Computed values

r2SCAN+rVV10 run on fluorinated wurtzite ZnO(10-10), with 11.9 F per nm², Cl atom (in Cl3Hf; bonded to Hf) of reacted HfCl4 (split into Cl3Hf (on F, O and Zn) and Cl (on Zn)), at a coverage of 0.75/nm² (remark: the surface is metastable, as it has a lower form; other products may be lower) finished: bond length Cl-Hf = 2.33 Å, height above the adsorbate-free surface's top heavy atom = 2.6 Å
harmonic transition-state theory on rev-vdW-DF2 run on SiCl* → Cl* + Si* on Rh(211) (remark: this method missed its lab check on barriers) finished: log10 of the forward rate constant in s⁻¹ (200 °C) = 7.4, log10 of the forward rate constant in s⁻¹ (300 °C) = 8.3, log10 of the forward rate constant in s⁻¹ (400 °C) = 8.9, log10 of the backward rate constant in s⁻¹ (300 °C, per site at unit coverages) = 4.8
r2SCAN+rVV10 with PBEsol's Born charges and ε∞ run on Sr-site-substituted SrTiO3 in the perovskite structure (3 Ba per 4 f.u.), lowest arrangement found, (001) film at -2% biaxial strain, space group P4mm, pseudocubic axes a ≤ b, single domain at 0 K and fixed strain (remark: this method missed its lab check; for one orientation of the dopants; the cell is polar, so this may be a frozen ferroelectric's response; omits the quantum motion that keeps real SrTiO3 non-polar) finished: mean static permittivity = 110, static permittivity normal to the film = 24.9, static permittivity along a = 153, static permittivity along b = 153, static permittivity along c = 24.9
B2GP-PLYP-D3(BJ)//ωB97X-D3(BJ) run on gas-phase ion-pair formation e⁻ + NiCl2(NCMe) → NiCl2⁻ + MeCN⁺ + e⁻, NCMe: acetonitrile (remark: not checked against measurements) finished: thermochemical threshold energy at 0 K = 9.63 eV
r2SCAN-D4/SMD//B3LYP-D4 with no outer waters run on [Fe(NH3)3(H2O)3]²⁺ + NH3 ⇌ [Fe(NH3)4(H2O)2]²⁺ + H2O in water (remark: the same calculation in ωB97M-V/SMD missed its lab check; the method's mean absolute error on like measurements is 8.8 log units; a species may have a lower form) finished: log10 of the binding constant at 25 °C = 3.1
r2SCAN + Boltzmann transport with a constant relaxation time run on Lu3Cu3Ga8 (Immm), r2SCAN structure, axes a < b < c (remark: this method missed its lab check on Hall coefficients for a constant mean free path; the mean Hall coefficient's sign depends on the scattering that is assumed) finished: ordinary weak-field Hall coefficient at 295 K (negative if electron-like) (field along a) = -0.252 ×10⁻¹⁰ m³/C, ordinary weak-field Hall coefficient at 295 K (negative if electron-like) (field along b) = -2.00 ×10⁻¹⁰ m³/C, ordinary weak-field Hall coefficient at 295 K (negative if electron-like) (field along c) = 9.56 ×10⁻¹⁰ m³/C, ordinary weak-field Hall coefficient at 295 K (negative if electron-like) (averaged over directions) = 2.44 ×10⁻¹⁰ m³/C
CCSD(T)//ωB97X-D3(BJ) run on the gas-phase dissociative electron attachment e⁻ + SiOF → SiO + F⁻ (remark: not checked against measurements) finished: thermochemical threshold energy at 0 K = 0.20 eV
r2SCAN meta-GGA run on amorphous In-Ga-Zn oxide (In:Ga:Zn = 2:1:1), O atom (bonded to 3 In and 1 Zn; 3.37 Å from the defect) at an O vacancy (charge 0; the missing O was bonded to 1 In, 1 Ga and 2 Zn; nearest metals In at 1.5 Å, Ga at 1.8 Å, Zn at 1.8 Å, Zn at 2.8 Å and Ga at 3.7 Å) (remark: such values missed their lab check; a learned potential made the glass) finished: quadrupole coupling C_Q of ¹⁷O = 1.85 MHz, field-gradient asymmetry η = 0.64
HSE06 + Boltzmann transport with a constant mean free path run on niobium monoxide (#221), geometry optimized at the r²SCAN level (remark: the same calculation in r2SCAN missed its lab check; the mean Hall coefficient's sign depends on the scattering that is assumed) finished: ordinary weak-field Hall coefficient at 295 K (negative if electron-like) = -0.147 ×10⁻¹⁰ m³/C
r2SCAN+rVV10 run on clean (111) surface of copper, tetrakis(dimethylamido)hafnium adsorbed on a full inhibitor layer of hexanethiol (bound by HexSH → C6H13S* + ½ H2; 6.1 per nm²), less one molecule per cell,, cell footprint 1.48 nm² (remark: not checked against measurements) finished: molecular adsorption energy (negative if bound) = -0.57 eV
r2SCAN meta-GGA run on tetragonal HfO2:Ce (P42/nmc, Ce at 6.25% of cations), Hf30Ce2O64 SQS supercell, one configuration, matched to the polar phase's (001) plane at 0% biaxial strain, own lowest-energy orientation (remark: the same calculation in r2SCAN+rVV10 missed its lab check; the tetragonal cell has distorted in this method) finished: energy relative to the polar Pca21 film = 68.1 meV per formula unit
transition-state theory on HSE06-D3(BJ)//r2SCAN+rVV10 with a ωB97M-V cluster correction run on F-passivated Si(111), reaction H2(g) + F* → H* + HF(g) (exchange with a surface group; the two bonds swap partners) at a surface Si atom, cell cross-section 1.15 nm² parallel to the surface (remark: not checked against measurements) finished: log10 of the rate of crossing the barrier in s⁻¹ (from the gas at 1 Torr, per free site, 400 °C) = -12.9, log10 of the rate of crossing the barrier in s⁻¹ (from the gas at 1 Torr, per free site, 600 °C) = -9.0, log10 of the rate of crossing the barrier in s⁻¹ (from the gas at 1 Torr, per free site, 800 °C) = -6.5, log10 of the rate of crossing the barrier in s⁻¹ (from the gas at 1 Torr, per free site, 1000 °C) = -4.7
ωB97M-V//ωB97X-D3(BJ) run on gas-phase ion-pair formation e⁻ + Se(vinyl)Cl → SeCl⁻ + C2H3⁺ + e⁻ (remark: not checked against measurements) finished: thermochemical threshold energy at 0 K = 9.06 eV
a mean-field microkinetic model on RPBE//rev-vdW-DF2 (worse than guessing on published processes) run on thermal ALD of Mo on Mo(321) from Mo(N(CH3)2)4, then O3, then H2, doses: 10 Pa for 2 s then 100 Pa for 10 s then 100 Pa for 10 s, with 5 s purges (remark: this model missed its lab check; every site acts as a step edge in the model; the model has no sink for the precursor's carbon, so any that stays limits growth; saturation is unsure, as dense layers rebuild the surface; no growth of Mo, with solid Mo4O11 favoured; that may be false, as this functional puts deposition too far uphill) finished: net Mo growth per cycle (100 °C) = 0.00 atoms/nm², net Mo growth per cycle (200 °C) = 0.00 atoms/nm², net Mo growth per cycle (300 °C) = 0.00 atoms/nm², net Mo growth per cycle (400 °C) = -0.014 atoms/nm²
HISS run on a Si dangling bond (backed by three N) with added H near the interface of SiO2 on Si3N4 (model 2), 5.4 Å into the amorphous Si3N4 from interface 1 (remark: one site in one model; shallow levels aren't counted; a lower structure may be missing) finished: stable charge across the gap of amorphous Si3N4 = 0.00 e
r2SCAN with HSE06 band edges run on cubic diamond (carbon), Ti at an interstitial site, growth conditions chosen to minimise the dopant's formation energy, Ti chemical potential -2.09 eV referenced to the element (remark: a lower state may be missing; not converged with the cell's size; not checked against measurements) finished: formation energy with Fermi level at valence band top (charge +1) = 18.02 eV, formation energy with Fermi level at valence band top (charge 0) = 19.19 eV, formation energy with Fermi level at valence band top (charge -1) = 23.16 eV, formation energy with Fermi level in mid gap = 19.19 eV